Simulation summary

clean InAs(110), reaction Si (adatom) + In (top layer) → Si (top layer) + In (adatom) (incorporation of an adatom), 1.57 nm² cell | r2SCAN+rVV10 | Bader charge of Si as an adatom: 0.17 e | Bader charge of the Si atom in the top layer: 0.61 e
clausthalite (PbSe), Si_Se defect | r2SCAN+rVV10 (remark: this charge state isn't settled) | silicon Bader net charge at a total defect charge of +4: 0.91 e | silicon Bader net charge at a total defect charge of -2: -0.80 e
amorphous SiO2 presenting 1.4 free OH per nm², top Si atom (originally bonded to 4 O) carrying 2 dmae (the surface has 2 H on its O atoms; dmae = 2-dimethylaminoethoxide), lateral cell area of 1.45 nm² | r2SCAN+rVV10 (remark: a state may be metastable; another Si also takes a fifth neighbour, which the equation doesn't show; one patch of a glass that a learned potential made; the site is in a strained three-membered ring; the surface is metastable, as it has a lower form) | Bader partial charge on the silicon atom: 3.34 e | total Bader charge of the ligands: -1.56 e | Si atom outward displacement: -0.04 Å | d_min(Si–surface): 1.61 Å | number of surface atoms still bonded to the Si atom: 2